Ga2Al2PSb2As [C2]
functional: revPBE0+SOC
longitudinal wave speed c_L in a polycrystal: 5.185 km s⁻¹
v_t (polycrystal): 3.027 km s⁻¹
Debye temperature from elastic constants: 340.1 K